Computed values

At the LDA level, face-centered cubic palladium shows a DOS within ~0.4 eV of E_F of 1.697 states/eV per atom.
At the PBEsol level, Mn2Fe9Co5 (space group #123) shows a DOS within ~0.4 eV of E_F of 0.919 states/eV per atom, a spin polarisation near the Fermi level of 4.16 % and a max. atomic spin moment m_s of 2.535 Bohr magnetons.